How well do first-principles methods describe FeNiN (P4/mmm)?

### Lattice constant c
| source | value | notes |
|---|---|---|
| PBE | 3.724 Å | calculated |
| experiment | 3.713 Å | filled-up AuCu I type (tP3) |

### Lattice constant a
| source | value | notes |
|---|---|---|
| PBE | 2.794 Å | calculated |
| experiment | 2.83 Å | filled-up AuCu I type (tP3) |